Simulation summary

compound  symmetry  case  method  remark  result
CaSn2  R-3m  -  PET-MAD-S 1.6 (machine-learned potential)  -  arithmetic mean of the Voigt and Reuss shear moduli 28.64 GPa; E_Hill 68.89 GPa; elastic constant C11 72.67 GPa; elastic constant C12 16.64 GPa; elastic constant C13 23.55 GPa; elastic constant C33 75.23 GPa
face-centered cubic argon  -  -  LDA  -  mean atomic volume 30 Å³ per atom
HfZrCu2Ga2  P-6m2  +0.5% uniaxial strain along [0001]  r²SCAN  -  ⟨ε_⊥⟩ -0.153 %
BaMnOsO6  P312  (0001)-plane biaxial strain: -3%  PBEsol  doubtful  E_strained − E_unstrained 21.45 meV/atom; mean in-plane normal stress in the tension-positive convention -7.831 GPa